wurtzite cadmium sulfide, Fe at the Cd position
functional: DD-RSH-CAM
remark: this method missed its lab check on levels
free-to-bound emission linewidth at 300 K (electron capture in charge state +1): 0.37 eV

YAG (Y3Al5O12) (Ia-3d), N on O's site
functional: DD-RSH-CAM
remark: this method missed its lab check on levels
300 K emission peak width (FWHM) for capture of a VBM hole by the -1 charge state: 0.77 eV

B-tantalum pentoxide (No. 15), As at the Ta position
functional: HSE06
remark: a charge may not be stable
free-to-bound emission linewidth at 300 K (electron capture in charge state +1): 0.79 eV

cubic diamond (carbon), substitutional Be
functional: HSE06
free-to-bound emission linewidth at 300 K (electron capture in charge state -1): 0.47 eV

zincblende indium phosphide, Ba at the In position
functional: DD-RSH-CAM
remark: a charge may not be stable; this method missed its lab check on levels
free-to-bound emission linewidth at 300 K (electron capture in charge state 0): 0.33 eV

ferroelectric LiTaO3 (R3c), interstitial Mg
functional: DD-RSH-CAM
remark: a lower state may be missing; the guest may have taken a host atom's site; this method missed its lab check on levels
300 K emission peak width (FWHM) for capture of a VBM hole by the +1 charge state: 0.71 eV

2H-molybdenum disulfide, Ta interstitial defect
functional: HSE06
remark: a lower state may be missing; this method missed its lab check on levels
300 K emission peak width (FWHM) for capture of a VBM hole by the +1 charge state: 0.18 eV

InAl7N8 (Cm), Nb on In's site, an ordered alloy
functional: HSE06
300 K emission peak width (FWHM) for capture of a VBM hole by the +1 charge state: 0.62 eV

bixbyite dysprosium oxide, W at the Dy position, substitutional site 8a, coordination number 6 with O ligands, mean bond length at the site 2.28 Å
functional: DD-RSH-CAM
300 K emission peak width (FWHM) for capture of a VBM hole by the +2 charge state: 0.74 eV

orthorhombic silicon carbodiimide nitride (No. 41), Al at the Si position
functional: DD-RSH-CAM
remark: a lower state may be missing; this method missed its lab check on levels
free-to-bound emission linewidth at 300 K (electron capture in charge state 0): 0.62 eV

zincblende gallium phosphide (No. 216), Cu at the Ga position
functional: HSE06
remark: this method missed its lab check on levels
free-to-bound emission linewidth at 300 K (electron capture in charge state -1): 0.23 eV

α-quartz SiO2 (P3221), Pd on Si's site
functional: DD-RSH-CAM
300 K emission peak width (FWHM) for capture of a VBM hole by the -2 charge state: 0.88 eV